We ran DFT-r2SCAN on an O atom (neighbours Zn at 1.91 Å (which has 3 O), Zn at 2.01 Å (4 O), Zn at 2.08 Å (4 O), Zn at 2.11 Å (4 O), Zn at 2.47 Å (5 O)) in a-InZnO (In:Zn = 1:3) (melt-quench model no. 3, without defects) (remark: not checked against measurements; a learned potential made the glass) and found that its O 1s XPS binding energy shift (initial-state approximation) referenced to the mean of all O sites in the defect-free film is 0.11 eV. We ran DFT-r2SCAN on an O atom (bonded to 2 In and 2 Zn; 2.75 Å from the defect) at interstitial H (charge -1; as H on metal; nearest metals In at 1.8 Å, Zn at 2.3 Å, Zn at 2.6 Å, Zn at 2.7 Å and In at 3.2 Å) in amorphous In-Zn oxide (In:Zn = 1:1) (remark: not checked against measurements; a learned potential made the glass; usually not the lowest form at this charge; without the cell's charged background, about 0.2 eV higher per unit of positive charge; with the core hole its sign may differ) and found that its O 1s XPS binding energy shift (initial-state approximation) referenced to the mean of all O sites in the defect-free film is 0.51 eV and its initial-state O 1s core-level shift (CLS) from the same atom's binding energy in the pristine structure is -0.02 eV. We ran DFT-r2SCAN on an O atom (bonded to 3 In and 1 Ga; 3.20 Å from the defect) at interstitial H (charge -1; as a hydroxyl; nearest metals Zn at 2.5 Å, Ga at 2.5 Å, Zn at 2.5 Å, In at 2.6 Å and In at 2.8 Å) in amorphous multicomponent oxide with In, Ga and Zn cations in a mole ratio of 3:1:1 (remark: not checked against measurements; a learned potential made the glass; it may ionize in a larger cell; metals trap two of the electrons, and in HSE06 such forms are almost never as stable as charge +1; includes a lasting rearrangement of the glass; without the cell's charged background, about 0.2 eV higher per unit of positive charge; with the core hole its sign may differ) and found that its O 1s XPS binding energy shift (initial-state approximation) referenced to the mean of all O sites in the defect-free film is 0.42 eV and its initial-state O 1s core-level shift (CLS) from the same atom's binding energy in the pristine structure is 0.11 eV. We ran DFT-r2SCAN on an O atom (bonded to 1 In and 3 Zn; 3.85 Å from the defect) at an O vacancy holding one H (charge -1; as H on metal; the missing O was bonded to 1 Ga and 2 Zn; nearest metals Zn at 1.8 Å, Zn at 2.5 Å, Ga at 2.7 Å, Zn at 3.4 Å and Ga at 3.8 Å) in low-density a-InGaZnO₄ model with ρ = 5.53 g·cm⁻³ (remark: not checked against measurements; a learned potential made the glass; metals trap two of the electrons, and in HSE06 such forms are almost never as stable as charge +1; without the cell's charged background, about 0.2 eV higher per unit of positive charge; with the core hole its sign may differ) and found that its O 1s XPS binding energy shift (initial-state approximation) referenced to the mean of all O sites in the defect-free film is 0.00 eV and its initial-state O 1s core-level shift (CLS) from the same atom's binding energy in the pristine structure is 0.01 eV.